Computed values

r²SCAN run on La2O2(CN2) [P6_3/mmc, No. 194] finished: N NQCC (absolute value) = 0.659 MHz, position of the highest-frequency peak in the nitrogen NQR spectrum = 0.494 MHz
r2SCAN+rVV10 run on C9H7CrNO3 [P-1, No. 2] finished: Cr NQCC (absolute value) = 13.3 MHz, position of the highest-frequency peak in the chromium NQR spectrum = 6.66 MHz
r²SCAN run on LiH2AsO4 [Pna2_1, No. 33] finished: As NQCC (absolute value) = 67.2 MHz, position of the highest-frequency peak in the arsenic NQR spectrum = 35.8 MHz
r2SCAN+rVV10 run on CsLaFeZr6Cl18 [P-31c, No. 163] finished: La NQCC (absolute value) = 8.33 MHz, position of the highest-frequency peak in the lanthanum NQR spectrum = 1.79 MHz, electric field gradient V_zz at Fe = -0.082 ×10²¹ V/m², EFG asymmetry parameter η at the Fe site = 0.00, electric field gradient V_zz at Zr = -8.39 ×10²¹ V/m², EFG asymmetry parameter η at the Zr site = 0.04
r2SCAN+U+rVV10 run on KCuMnBr5 [C2/c, No. 15] finished: Cu NQCC (absolute value) = 66.3 MHz, position of the highest-frequency peak in the copper NQR spectrum = 33.1 MHz, electric field gradient V_zz at Mn = -2.28 ×10²¹ V/m², EFG asymmetry parameter η at the Mn site = 0.50, Mn NQCC (absolute value) = 18.2 MHz, position of the highest-frequency peak in the manganese NQR spectrum = 5.23 MHz
r2SCAN+U run on MgMnGaO4 [P4_122, No. 91] finished: Mn NQCC (absolute value) = 33.2 MHz, position of the highest-frequency peak in the manganese NQR spectrum = 9.20 MHz, electric field gradient V_zz at Ga = 6.48 ×10²¹ V/m², EFG asymmetry parameter η at the Ga site = 0.42, Ga NQCC (absolute value) = 26.8 MHz, position of the highest-frequency peak in the gallium NQR spectrum = 13.8 MHz
r²SCAN run on SrHBr [P4/nmm, No. 129] finished: H NQCC (absolute value) = 0.0013 MHz, position of the highest-frequency peak in the hydrogen NQR spectrum = 0.001 MHz, electric field gradient V_zz at Br = -1.77 ×10²¹ V/m², EFG asymmetry parameter η at the Br site = 0.00, Br NQCC (absolute value) = 13.2 MHz, position of the highest-frequency peak in the bromine NQR spectrum = 6.62 MHz
r2SCAN+U+rVV10 run on Cu2CoBr5 [Cm, No. 8] finished: Co NQCC (absolute value) = 10.5 MHz, position of the highest-frequency peak in the cobalt NQR spectrum = 2.25 MHz
r²SCAN run on Ti2IrPdCu2In2 [P-4m2, No. 115] finished: Pd NQCC (absolute value) = 5.17 MHz, position of the highest-frequency peak in the palladium NQR spectrum = 1.55 MHz, electric field gradient V_zz at In = -1.76 ×10²¹ V/m², EFG asymmetry parameter η at the In site = 0.82, In NQCC (absolute value) = 32.9 MHz, position of the highest-frequency peak in the indium NQR spectrum = 5.17 MHz
r²SCAN run on La2NiScS5 [Cmc2_1, No. 36] finished: Sc NQCC (absolute value) = 13.5 MHz, position of the highest-frequency peak in the scandium NQR spectrum = 2.72 MHz
r²SCAN run on SrCa2Al6 [P6/mmm, No. 191] finished: Ca NQCC (absolute value) = 0.302 MHz, position of the highest-frequency peak in the calcium NQR spectrum = 0.065 MHz, electric field gradient V_zz at Al = 2.88 ×10²¹ V/m², EFG asymmetry parameter η at the Al site = 0.27, Al NQCC (absolute value) = 10.2 MHz, position of the highest-frequency peak in the aluminum NQR spectrum = 3.02 MHz
r²SCAN run on ScTiFeSi2 [C2/m, No. 12] finished: Ti NQCC (absolute value) = 21.4 MHz, position of the highest-frequency peak in the titanium NQR spectrum = 4.29 MHz, electric field gradient V_zz at Fe = 3.75 ×10²¹ V/m², EFG asymmetry parameter η at the Fe site = 0.24